DFT results

Within DFT-r2SCAN, an O vacancy holding one H in amorphous In-Ga-Zn oxide (In:Ga:Zn = 1:4:1) (charge +1, with H bonded to Ga at 1.71 Å, Ga at 1.80 Å, and 2.64 Å from the nearest O) (remark: a learned potential made the glass; this method's wavenumbers just missed their lab check) is found to have a wavenumber of the stiffest harmonic H mode of 1421 cm^-1 and a Bader atomic charge of H of -0.45 e.
The reaction O-H* + Hf(MeCp)2Me2 → O-Hf(MeCp)2Me* + CH4 (Hf(MeCp)2Me2 = dimethylbis(methylcyclopentadienyl)hafnium) at a full inhibitor layer of acetic acid (bound by AcOH + OH* → C2H3O2* + H2O; 6.7 per nm²), less one molecule per cell, on amorphous HfO2 with 6.7 OH per nm² (1.19 nm² cell, gas at 10 Pa) was studied in transition-state theory on HSE06-D3(BJ)//r2SCAN+rVV10 (remark: not checked against measurements; a surface atom is drawn up, over an unknown barrier; an unconfirmed saddle; one patch of a glass that a learned potential made; with estimated vibrations), where its kB T² d ln k/dT for the reaction from the adsorbed state at 250 °C equals 1.52 eV, its decadic logarithm of the rate coefficient in s⁻¹ for reaction out of the adsorbed state at 250 °C equals -2.3, its log10 of the reverse rate constant in s⁻¹ at 250 °C equals -11.9 and its log10 of the probability of reaction per gas-surface collision at 250 °C equals -13.7.
Within PBEsol on rescaled r2SCAN geometries, the bound He–vacancy pair, with the vacancy on the Ni site, in nickel silicide (NiSi) (#62) (He coordinated by 6 Si and 4 Ni) (remark: not checked against measurements) is found to have an interstitial He–vacancy binding energy without zero-point correction (positive = attractive) of 1.63 eV and a zero-point-corrected vacancy binding energy E_bind of interstitial He (ZPE from r2SCAN, positive when binding is favorable) of 1.65 eV.
the gas-phase dissociative ionization e⁻ + TaCl4(OSiMe3) → TaCl3(OSiMe3)⁺ + Cl + 2 e⁻ was studied in r2SCAN-D4//ωB97X-D3(BJ) (remark: not checked against measurements), where its thermodynamic energy threshold E_thr at 0 K equals 10.11 eV.
Within r2SCAN+rVV10, the etch step Cl2(g) → 2 Cl (each on 1 Ge) (Cl2 breaking its Cl-Cl bond) on unpassivated Ge(100) surface, p(2×2) reconstruction with buckled dimers (simulation cell with a 1.28 nm² cross-section parallel to the surface) is found to have a ZPE correction to the reaction energy (separated reactants → product) of 0.03 eV.
Within r2SCAN with HSE06 band edges, Cu_Zr in hafnium zirconium oxide (HfZrO4) (#4) (chemically ordered alloy) (remark: less sure for a partly filled d or f shell; the host's gap may be too narrow; this method missed its lab check) is found to have a (-1/+1) transition level above the valence band of 1.08 eV, a (-1/+1) transition level below the conduction band of 4.62 eV, a (-2/-1) double acceptor level above the valence band of 1.92 eV, a (-2/-1) double acceptor level below the conduction band of 3.79 eV, a (-3/-2) triple acceptor level above the valence band of 3.74 eV and a (-3/-2) triple acceptor level below the conduction band of 1.97 eV.
Within DFT-HSE06, Re_Al in wurtzite AlN (#186) (lowest-energy configuration for each charge state) (remark: not checked against measurements) is found to have a lowest principal elastic dipole moment at charge 0 (positive sign: defect expands the lattice) of 0.4 eV, a median of the three elastic dipole tensor eigenvalues for the defect with charge 0 (positive when the crystal tends to expand) of 8.3 eV and a largest eigenvalue of the defect force-dipole tensor at charge 0 (positive when the defect expands the lattice) of 8.3 eV.
Within PBEsol ΔSCF on r2SCAN geometries, Zn_Ga-V_N in wurtzite GaN (charge +2, atom: Ga with 3 N at 1.87 Å, 2.3 Å from the defect) (remark: such values missed their lab check, which had only other elements) is found to have a Ga 2p core-electron binding energy shift (ΔCEBE) relative to the pristine lattice of 1.58 eV.
Within r2SCAN ΔSCF on r2SCAN+rVV10 geometries, a Cl atom (bonded to Al) of intact adsorbed AlMe2Cl on amorphous SiO2 surface at a coverage of 4.1 Si-CH3 groups per nm² (coverage 0.69 × 10¹⁴ cm⁻²) (remark: its lab check passed, but had no case like this; one small patch, and a learned potential made the glass) is found to have a Cl 2p3/2 BE (vs. E_vac of the adsorbate-free surface, one-point calibration to experiment) of 203.27 eV.
Within DFT-HSE06, polar orthorhombic (Pca21) HfO2 with Gd on 12.5% of the cation sites and Nb on 12.5% of the cation sites (stress-free, one quasi-random Hf24Gd4Nb4O64 cell, single domain, axis 1 the long one and 3 along the polarization as counted from fluorite) (remark: not checked against measurements) is found to have a d33 of -3.2 pm/V, a d31 of -12.7 pm/V, a d32 of -1.9 pm/V, a d15 of -8.0 pm/V, a d24 of 7.8 pm/V and a d33,f (clamped film, along c) of -5.70 pm/V.
The reaction Al-O + H2 → Al-H + H-O of one molecule with one Al-O bond in amorphous Al2O3 (at one 1.72 Å bond picked for a low transition state, with the attacked Al bonded to 4 O, and the leaving O to 3 Al at angles of 127° and 148° to the bond) was studied in r2SCAN+rVV10 (remark: a learned potential made the glass; other bonds change too; includes a lasting rearrangement of the glass), where its zero-point contribution to the precursor-state energy (referenced to the gas-phase molecule and pristine glass) equals 0.13 eV.
The etch step *MoF3 + *F → MoF4(g) (the Mo is an adatom, and takes F from the terrace) on Mo(110) with 3.6 F/nm² on the terrace (simulation cell with a 1.12 nm² cross-section parallel to the surface) was studied in RPBE//r2SCAN+rVV10 (remark: not checked against measurements; a structure isn't fully relaxed; the open-shell product is less sure), where its desorption energy (E_des) of the gas-phase product equals 2.43 eV and its E_des (from the most stable adsorbed form found) equals 2.91 eV.
Within DD-PBE0, interstitial H2 in a-InGaZnO4 (mean over positions adjacent to cavities, electron chemical potential at the CBM, measured from H2 gas) (remark: a learned potential made the glass; not checked against measurements) is found to have an energy to form the defect with net charge 0 and H2 intact of 0.18 eV.
Within LAK on r2SCAN geometries, an O atom (bonded to 3 In and 1 Ga at 2.10 to 2.27 Å) in amorphous indium gallium zinc oxide with an atomic ratio of In:Ga:Zn = 3:1:1 (pristine, quenched model 1) (remark: such values missed their lab check; a learned potential made the glass) is found to have a ¹⁷O quadrupole coupling constant (C_Q) of -0.99 MHz.
Within transition-state theory on rev-vdW-DF2//r2SCAN+rVV10 (no better than guessing on published processes), the initial uptake of tricarbonyl(trimethylenemethane)ruthenium after the inhibitor benzotriazole (100 Pa; a layer with a one-molecule gap in each cell wherever it stays) on bare (100)-oriented TiN relative to amorphous Si3N4 with surface group densities of 4.3 nm⁻² for NH2 and 4.3 nm⁻² for NH (precursor partial pressure 10 Pa) (remark: this method missed its lab check on sticking probabilities; first steps on ideal surfaces, not a film's selectivity; one patch of a glass that a learned potential made; the limits are for a further step that takes 1 s or no time; the slab has a lower form; this approach missed its lab check on selectivity; uptake on Si3N4 is rough; uptake on TiN(100) is rough) is found to have a lower bound on log₁₀(r_TiN(100)/r_Si3N4) at 150 °C of -27.4, a lower bound on log₁₀(r_TiN(100)/r_Si3N4) at 250 °C of -22.8, a lower bound on log₁₀(r_TiN(100)/r_Si3N4) at 350 °C of -21.0, an upper bound of the log10 uptake-rate ratio of TiN(100) to Si3N4 at 150 °C of -21.7, an upper bound of the log10 uptake-rate ratio of TiN(100) to Si3N4 at 250 °C of -18.2 and an upper bound of the log10 uptake-rate ratio of TiN(100) to Si3N4 at 350 °C of -15.4.
the aqueous oxidation of the Si-Si bond of SiH2(OH)-SiH2PH2 (a cluster model of phosphorus-doped silicon) by H2O2 (3 further explicit waters, etchant at 1 mol/L, multistep oxidation) was studied in LC-ωPBE-D3(BJ)/SMD//B3LYP-D4 (remark: this method missed its lab check; the change with temperature is unreliable), where its log10 k (Eyring, per bond, k in s⁻¹, 80 °C, 1 M etchant) equals -5.1.